Simulation summary

Crystal  System  Method  Remark  Mean ICOHP of the intact back bonds to Ir before the modification (surface Ir bonded to 1 Cl of the added atoms) [eV]  Mean ICOHP of the intact back bonds to Ir after the modification (surface Ir bonded to 1 Cl of the added atoms) [eV]
initially clean Ir(100) after adsorption of 20.4 Cl atoms per nm²  1.18 nm² slab cell  r2SCAN+rVV10  a rebuilt layer, which a real surface needn't reach; from a provisional projection; r2SCAN+rVV10's magnetism here may be an artefact  -1.60  -1.72